First-principles data

At the HSE06-D3(BJ)//r2SCAN+rVV10 level, the reaction O-[C3H9Si]* + Ta(NMe2)5 → O-Ta(NMe2)4* + [C3H9Si]NMe2 (Ta(NMe2)5 = pentakis(dimethylamido)tantalum) at a full inhibitor layer of (dimethylamino)trimethylsilane (bound by SiMe3(NMe2) + H* → SiC3H9* + C2H7N; 2.8 per nm²), less one molecule per cell, on amorphous SiO₂ with 4.1 OH/nm² (supercell area of 1.45 nm²) (remark: not checked against measurements; one patch of a glass that a learned potential made; the slab has a lower form) shows a reaction energy before product desorption, relative to the separated reactants of -0.65 eV and an overall reaction energy, separated reactants to separated products of -0.06 eV.
According to r2SCAN+rVV10, the reaction Br* + H* → HBr(g) (recombinative desorption) at facing atoms of two dimer rows (Si-Br and Si-H) on otherwise clean Si(001)-2×1 (2.36 nm² cell) (remark: not checked against measurements; a state with two lone dangling bonds may have a lower, spin-polarized form) has a ΔE_rxn (separated products) of 2.82 eV.
At the rev-vdW-DF2 level, the elementary step CH₂CH₂OH* + * → CH₂CHOH* + H* on Mo(110) (remark: not checked against measurements) shows a reaction energy for separately adsorbed reactants and products of -0.50 eV.
According to optB88-vdW//r2SCAN+rVV10, the reaction Ru(tmm)(CO)3 → C7H5O3Ru* + H* (by C-H scission; Ru(tmm)(CO)3 = tricarbonyl(trimethylenemethane)ruthenium) at a full inhibitor layer of CF3COOH (bound by CF3COOH → C2O2F3* + ½ H2; 6.3 per nm²), less one molecule per cell, on bare Ru(0001) (1.57 nm² cell) (remark: not checked against measurements; the inhibitors move aside, over an unknown barrier) has a reaction energy before product desorption, relative to the separated reactants of 0.57 eV.
According to optB88-vdW//rev-vdW-DF2, the reaction CH2OH* → CH2* + OH* on Al-terminated θ-CuAl2(001) (remark: not checked against measurements) has a reaction energy for separately adsorbed reactants and products of -2.05 eV.
According to optB88-vdW//r2SCAN+rVV10, the reaction RuCp2 → C10H9Ru* + H* (by C-H scission; RuCp2 = bis(cyclopentadienyl)ruthenium) at a full inhibitor layer of ethanol (bound by EtOH → C2H5O* + ½ H2; 4.7 per nm²), less one molecule per cell, on clean Cu(111) (supercell area of 1.48 nm²) (remark: not checked against measurements; the inhibitors move aside, over an unknown barrier) has a reaction energy before product desorption, relative to the separated reactants of 0.14 eV.
At the optB88-vdW//rev-vdW-DF2 level, the reaction chain-C6* → CCCCC* + C* on Ir(211) (chain-C6: a chain of bare carbon atoms) (remark: not checked against measurements) shows a reaction energy for separately adsorbed reactants and products of -0.72 eV.
At the optB88-vdW//rev-vdW-DF2 level, the reaction chain-C6* → 2 CCC* on Al/Ni-terminated NiAl(110) (chain-C6: a chain of bare carbon atoms) (remark: not checked against measurements) shows a reaction energy for separately adsorbed reactants and products of 0.56 eV.
According to RPBE//rev-vdW-DF2, the decomposition of adsorbed SiCl₂OCH(CH₂N(CH₃)₂)(CH₃) to adsorbed SiClOCH(CH₂N(CH₃)₂)(CH₃) and adsorbed Cl over Ni-terminated δ-Ni₂Si(100) (indexed with b < a < c) (remark: not checked against measurements) has a reaction energy for separately adsorbed reactants and products of -0.18 eV.
According to r2SCAN+rVV10, the reaction Cl* + H* → HCl(g) (recombinative desorption) at neighbouring atoms of two dimers in one row (Si-Cl and Si-H) on otherwise clean Si(001)-2×1 with one As atom occupying the closest equivalent top site that is not bonded to the site (surface supercell of 2.36 nm²) (remark: not checked against measurements) has a ΔE_rxn (separated products) of 2.86 eV.
At the optB88-vdW//rev-vdW-DF2 level, the TiSi(210) surface reaction SiH₂N(CH₃)₂* → SiHN(CH₃)₂* + H* (Si-terminated slab, cell edges b < c < a) (remark: not checked against measurements) shows a reaction energy for separately adsorbed reactants and products of 0.11 eV.
At the r2SCAN on r2SCAN+rVV10 geometries level, the reaction Si-C + HF → Si-F + H-C of one molecule with one Si-C bond in hydrogenated amorphous SiC with 42 atomic percent hydrogen (simulated as Si₄₀C₄₄H₆₀) (one site picked for a low TS, d(Si–C) = 1.9 Å, CN(attacked Si) = 4 C, CN(leaving C) = 4 Si, ∠Si–C–Si = 86°, 121°, 122° to the bond) (remark: the same calculation in r2SCAN+rVV10 missed its lab check on reaction energies; the glass is a bond-switching model) shows an energy of reaction from the separated gas molecule and glass, negative when energetically favored of 0.29 eV.
At the rev-vdW-DF2 level, the reaction NiI2* → NiI* + I* on Ni/Si-terminated NiSi(111) (remark: this method puts whole depositions too far uphill) shows a reaction energy for separately adsorbed reactants and products of -0.58 eV.
According to RPBE//rev-vdW-DF2, the reaction CHOH* → HCO* + H* on Ni(111) (remark: not checked against measurements) has a reaction energy for separately adsorbed reactants and products of -0.39 eV.
According to optB88-vdW//rev-vdW-DF2, AlH(CH₃)₂F* -> AlH(CH₃)₂* + F* on γ-TiAl(110) with Al termination (remark: this method puts whole depositions too far uphill) has a reaction energy for separately adsorbed reactants and products of 0.45 eV.
At the PBE0-D3(BJ) on r2SCAN+rVV10 geometries level, the reaction Si-CH3 + H2O → Si-OH + CH4 of one molecule with one Si-CH3 bond in p-OSG (SiCOH) with 2 CH3 per 3 Si (cell composition Si₂₇C₁₈O₄₅H₅₄) (mean from a sample of 3 typical bonds) (remark: the same calculation in r2SCAN+rVV10 missed its lab check on reaction energies; the glass is a bond-switching model) shows an energy of reaction (referenced to the free gas and pristine glass, with the byproduct desorbed to the gas phase, negative when favorable) of -1.03 eV.